Computed values

| compound | symmetry | system | functional | remark | result | measured |
|---|---|---|---|---|---|---|
| calcium magnesium rhodium oxide (CaMgRh2O5) | Pbam, No. 55 | - | DFT-r2SCAN | - | net magnetization 0.0 μB per atom | - |
| Cs2Mn4BeP4 | P-4m2 | - | r2SCAN+rVV10 | - | maximum atomic magnetic moment μ_max 3.65 μ_B; saturation magnetic polarisation Js 0.00 T; Fermi-level spin polarization magnitude 0.00 %; energy of the lowest non-ferromagnetic order relative to the ferromagnetic state -464 meV per magnetic atom | - |
| Ti4ScLuLi8Te13 | P3m1, No. 156 | - | DFT-r2SCAN | the magnetic order is undecided | maximum atomic magnetic moment μ_max 1.04 μ_B; saturation magnetic polarisation Js 0.07 T; Fermi-level spin polarization magnitude 84 %; energy of the lowest non-ferromagnetic order relative to the ferromagnetic state 0.0 meV per magnetic atom | - |
| Mn2CrTaHfSiH3 | Cm, No. 8 | - | DFT-r2SCAN | - | mass density 9.77 g/cc; cohesive energy Ec 4.28 eV/atom; Fermi-level density of states 0.42 per eV per atom | - |
| NiSi2O5 | P-1, No. 2 | - | r2SCAN+U | - | volume 10 Å^3/atom | - |
| gadolinium aluminum oxide (GdAlO2) | P4/mmm, No. 123 | - | DFT-r2SCAN | - | formation energy -2.8 eV/atom | - |
| InBS3 | R-3, No. 148 | - | r2SCAN+rVV10 | - | mass density 3.71 g/cc; decomposition energy ΔEd (compound minus competing phases) 79 meV atom⁻¹; cohesive energy Ec 4.18 eV/atom | - |
| mercury indium tin arsenide (HgIn2SnAs4) | I-42m, No. 121 | start: HSE06 | G0W0@HSE06 with spin-orbit coupling | - | G₀W₀ margin of the topological class 0.06 eV; signed inversion gap at the G0W0 level (negative when bands are inverted) -0.22 eV | - |
| Mn2CaGeN4 | P1, No. 1 | - | DFT-r2SCAN | - | net magnetization 0.0 μB per atom | - |
| Ni3NbO6 | P21/c | - | r2SCAN+U | - | net magnetization 0.1 μB per atom | - |
| Ba3As2O8 | R-3m, No. 166 | - | DFT-r2SCAN | - | formation energy -2.5 eV/atom | formation enthalpy = -3421 kJ/mol (298 K) |
| silver aluminum oxide (AgAlO2) | I-42d, No. 122 | - | DFT-r2SCAN | - | mass density 5.48 g/cc; decomposition energy ΔEd (compound minus competing phases) 84 meV atom⁻¹; cohesive energy Ec 5.13 eV/atom | - |
| zinc gallium selenide (ZnGaSe2) | Pm, No. 6 | - | r2SCAN+rVV10 | - | volume 24 Å^3/atom | - |
| Mn-Os-Ir-Ga compound Mn4OsIr2Ga | P4/mmm, No. 123 | - | DFT-r2SCAN | - | shear modulus 103 GPa; Young's modulus 261 GPa | - |
| nickel telluride (NiTe) | P4/nmm, No. 129 | (001) face | r2SCAN+rVV10 | - | surface energy 0.3 J m⁻² | - |
| strontium iron oxide (Sr3Fe4O9) | Im-3, No. 204 | - | r2SCAN+U | - | bulk modulus B0 85 GPa | - |